Formula & Case & Theory & Remark & Shortest bond from adsorbate O to surface Rh [Å] & Shortest bond from adsorbate C to surface Rh [Å] & Longest O-C bond length within the adsorbate [Å] & O-H bond length within the adsorbate [Å] \\
\hline
COOH on Rh(211) with 5.6 preadsorbed Cl atoms per nm² & surface cell area 1.07 nm² & rev-vdW-DF2 & the layer rearranges into a higher form than its reference, and a lower one may exist & 2.15 & 1.98 & 1.32 & 0.98 \\